Computed values

Zn3(BO3)2 [P-1]; DFT-r2SCAN; bulk modulus B 84 GPa
rhombohedral Sc4Rh2PtZn [R-3m, no. 166]; DFT-r2SCAN; bulk modulus B 130 GPa
monoclinic NaCr3O8 [C2/m, no. 12]; r2SCAN+U; bulk modulus B 45 GPa
triclinic Ta3WMo [P-1, no. 2]; DFT-r2SCAN; bulk modulus B 235 GPa
hexagonal GdHg3 [P63/mmc, no. 194]; DFT-r2SCAN; bulk modulus B 67 GPa
monoclinic Ag3TeSe2 [P21/m, no. 11]; r2SCAN+rVV10; bulk modulus B 42 GPa
CaFe3F9 [P21/m]; r2SCAN+U; bulk modulus B 70 GPa
orthorhombic CaAgAuZn2 [Imm2, no. 44]; DFT-r2SCAN; bulk modulus B 71 GPa